Simulation summary

compound & space group & system & functional & result \\
\hline
orthorhombic MnAl$_{2}$Te$_{4}$ & Fmm2 & biaxially strained by -1.6% in the (001) plane & DFT (PBEsol) & longest distance from Te to its first shell of neighbours 2.662 Å \\
orthorhombic Sb$_{2}$Te$_{3}$ & Pnma & uniaxial strain ∥ [001]: +2.4% & PBE+D3(BJ) & longest distance from Te to its first shell of neighbours 3.319 Å; mean transverse strain -0.880 % \\
orthorhombic Cd$_{5}$Hg$_{2}$SeTe$_{6}$ & Imm2 & biaxially strained by +2% in the (001) plane & r2SCAN meta-GGA & longest distance from Te to its first shell of neighbours 2.864 Å; strain normal to the (001) plane -2.819 % \\
monoclinic ordered GaTe$_{0.5}$Se$_{0.5}$ & Cm & - & PBE+D3(BJ) & longest distance from Te to its first shell of neighbours 2.714 Å \\